Formula & System & Method & Remark & ΔG(separated reactants → product complex) at 25 °C [kJ mol⁻¹] \\
\hline
Sc–O bond cleavage in Sc(OH)$_{2}$(H$_{2}$O)-OSc(OH)$_{2}$(H$_{2}$O) (a cluster model of Sc$_{2}$O$_{3}$) by OH⁻ in aqueous solution & 3 further explicit waters, etchant at 1 mol/L, hydrolysis & ωB97M-V/C-PCM//B3LYP-D4 & this method missed its lab check; includes the metal's uptake of water; the metal may hold too few waters; forms with a further bridge, which can be much lower, were left out & -96.4 \\